Formula, Space group, System, Theory, Calculated E_gap [eV]
Mo3VC2, #7, -, GGA-PBEsol, 0.0
Tl4AsF, #166, under uniaxial strain of +1% in the [11-20] direction, GGA-PBE, 0.0
ZnCdMg2O4, #156, P = 3 GPa, HSE06+D4, 2.5
GeSi2N4, Pm, -, GFN1-xTB (tight binding), 3.7